At the rev-vdW-DF2 level, CrMnP2S6 (space group C2) shows a largest spin moment on one atom of 3.934 μB.

According to PBE+U, Ca₂InNiO₅ (space group Ima2) has a largest spin moment on one atom of 1.490 μB.

At the HSE06@PBE level, potassium hexaiodorhenate(IV) (space group Fm3̄m) (remark: not the ground state) shows a largest spin moment on one atom of 2.175 μB.

At the PBE+U level, PrBi₂O₄I (space group P4/mmm) (external pressure of 16 GPa) shows a largest spin moment on one atom of 1.904 μB.